First-principles data

| Crystal | Space group | Method | Result |
|---|---|---|---|
| YRu2AlC | Cmcm | r²SCAN | zz component of the Y electric-field-gradient tensor in its principal axis system 1.80 ×10²¹ V/m²; EFG asymmetry parameter η at the Y site 0.21; zz component of the Ru electric-field-gradient tensor in its principal axis system -4.75 ×10²¹ V/m²; EFG asymmetry parameter η at the Ru site 0.66; abs(C_Q) for Ru 52.8 MHz; maximum ruthenium nuclear quadrupole resonance (NQR) frequency 14.8 MHz |
| Li5CuTe3 | C2/c | r²SCAN | zz component of the Cu electric-field-gradient tensor in its principal axis system -1.22 ×10²¹ V/m²; EFG asymmetry parameter η at the Cu site 0.90; abs(C_Q) for Cu 6.50 MHz; maximum copper nuclear quadrupole resonance (NQR) frequency 3.66 MHz |